DFT results

DFT (r2SCAN) gives intermetallic Nd2Rh2In in P4/mbm, #127 an average Bader charge of Nd of 1.42 e, an average Bader charge of Rh of -1.25 e and an average Bader charge of In of -0.33 e.

DFT (r2SCAN) gives lithium gallium germanide (LiGaGe) in P6_3mc, #186 an average Bader charge of Li of 0.88 e, an average Bader charge of Ga of 0.01 e and an average Bader charge of Ge of -0.89 e.

DFT (r2SCAN) predicts that intermetallic Mg16Zn12Sn in Cm, #8 has an average Bader charge of Mg of 1.41 e, an average Bader charge of Zn of -1.72 e and an average Bader charge of Sn of -1.91 e.

DFT (r2SCAN) predicts that intermetallic Ti2RhAl in I4/mmm, #139 has an average Bader charge of Ti of 0.69 e, an average Bader charge of Rh of -2.00 e and an average Bader charge of Al of 0.63 e.

DFT (r2SCAN) predicts that intermetallic Ni3Pt2Cu in C2/m, #12 has an average Bader charge of Ni of 0.24 e, an average Bader charge of Pt of -0.52 e and an average Bader charge of Cu of 0.33 e.

DFT (r2SCAN) gives V10Ge3Si3 in Fmm2, #42 an average Bader charge of V of 0.75 e, an average Bader charge of Ge of -1.14 e and an average Bader charge of Si of -1.35 e.

DFT (r2SCAN) gives intermetallic K3NaMg2Pb2 in Pm, #6 an average Bader charge of K of 0.72 e, an average Bader charge of Na of 0.77 e, an average Bader charge of Mg of 0.99 e and an average Bader charge of Pb of -2.46 e.

r2SCAN+rVV10 predicts that La6Bi2As3Te in C2/m has an average Bader charge of La of 1.61 e, an average Bader charge of Bi of -1.53 e, an average Bader charge of As of -1.75 e and an average Bader charge of Te of -1.33 e.

r2SCAN+rVV10 gives C22H20N6O10Zn in P-1 an average Bader charge of Zn of 1.40 e, an average Bader charge of C of 0.59 e, an average Bader charge of O of -1.25 e, an average Bader charge of N of -1.33 e and an average Bader charge of H of 0.31 e.

r2SCAN+U predicts that SrCeEuNbO6 in P-1 has an average Bader charge of Sr of 1.61 e, an average Bader charge of Ce of 2.06 e, an average Bader charge of Eu of 1.65 e, an average Bader charge of Nb of 2.83 e and an average Bader charge of O of -1.36 e.

DFT (r2SCAN) gives Pt6Cu3Al in P21/m an average Bader charge of Pt of -0.57 e, an average Bader charge of Cu of 0.40 e and an average Bader charge of Al of 2.23 e.

DFT (r2SCAN) gives Ca2Ru2Ga3 in C2/m an average Bader charge of Ca of 1.35 e, an average Bader charge of Ru of -1.14 e and an average Bader charge of Ga of -0.14 e.

r2SCAN+rVV10 gives sodium barium strontium arsenide (Na4Ba2SrAs4) in Immm, #71 an average Bader charge of Na of 0.77 e, an average Bader charge of Ba of 1.23 e, an average Bader charge of Sr of 1.44 e and an average Bader charge of As of -1.75 e.

DFT (r2SCAN) predicts that lanthanum vanadium nitride (La2VN3) in C2/c, #15 has an average Bader charge of La of 1.71 e, an average Bader charge of V of 1.55 e and an average Bader charge of N of -1.66 e.

r2SCAN+rVV10 predicts that palladium chromium telluride (PdCrTe6) in P-1, #2 has an average Bader charge of Pd of -0.12 e, an average Bader charge of Cr of 0.89 e and an average Bader charge of Te of -0.13 e.

DFT (r2SCAN) predicts that CsCaP3O9 in Pnma, #62 has an average Bader charge of Cs of 0.92 e, an average Bader charge of Ca of 1.70 e, an average Bader charge of P of 3.86 e and an average Bader charge of O of -1.58 e.